Simulation summary

Q: What does PET-OMat-S (machine-learned potential) give for CaINNa₂ (space group P4/mmm) (+3% [100] uniaxial strain)?
A: The atomic volume is 23.8 Å^3/atom.